Computed values

HSE06 run on GeSi12C (R3m, no. 160) finished: density of electronic states g(E) within roughly 0.4 eV on either side of the Fermi level = 0.026 states/eV per atom
LAK run on Bi2Sb2S3Te3, neutral Bi on the Te site (Bi_Te) (next to 2 Bi and 1 Sb) in a sheet, 20-atom cell (remark: doubtful) finished: work function φ = 5.1 eV